First-principles data

Crystal & Symmetry & Case & Theory & Remark & Surface energy relative to the bulk and H2 molecules [J/m²] \\
\hline
rhombohedral SiGe & R-3m, rhombohedral & (0001) surface, hydrogen-terminated film, 12.9 Å thick & DFT (r2SCAN) & doubtful: it includes the strain energy of another functional's geometry & 0.285 \\
beta-silicon carbide & - & (1 1 0) surface, hydrogen-terminated film, 10.8 Å thick & DFT (PBE) & doubtful: it includes the strain energy of another functional's geometry & -0.073 \\